Computed values

According to PBEsol, the band of the symmetric C-H stretch of CH3 bonded to Si (3 modes per cell) at the reacting site after the step O-H* + SiMe3(NMe2) → O-SiMe3* + HNMe2 on α-cristobalite SiO2(101) with 4.9 single silanols per nm² (1.6 nm² cell) (remark: not checked against measurements; the product may have lower forms) has an integrated IR absorption intensity per cell, polarised along the surface normal of 1.1 km/mol.